{"formula": "RuHfCl₆", "sg": "P3̄1m", "xc": "r2SCAN+rVV10", "formation energy [eV/atom]": -1.60}
{"formula": "Ba2VO3H", "sg": "Immm", "case": "at 6 GPa", "xc": "r2SCAN+rVV10", "volume [Å³/atom]": 14.0}
{"formula": "TiTlSe₂", "sg": "C2/c", "xc": "Hartree-Fock", "largest spin moment on one atom [μB]": 1.118}
{"formula": "Si₃Sn", "sg": "Fm3̄m", "xc": "HSE06", "calculated band gap [eV]": 0.00}
{"formula": "trigonal BaSi₂", "case": "+1.6% uniaxial deformation along [112̄0], cell otherwise fixed", "xc": "vdW-DF-C09", "density of states within about 0.2 eV of the Fermi level [states/eV per atom]": 0.339, "mean Fermi velocity [10⁵ m/s]": 5.759, "energy relative to the unstrained cell [meV/atom]": 2.299, "uniaxial stress, positive in tension [GPa]": 1.661}
{"formula": "IrAg2CuAl4", "sg": "P3m1", "xc": "TPSS", "density of states within about 0.2 eV of the Fermi level [states/eV per atom]": 0.225}
{"formula": "Cu₄La₄O₄SSe₃", "sg": "P4mm", "case": "uniaxial strain ∥ [110]: -0.8%", "xc": "PBEsol", "calculated smallest direct gap [eV]": 1.469}
{"formula": "HfGeS₄", "sg": "I4₁/a", "xc": "MS2", "calculated smallest direct gap [eV]": 0.957}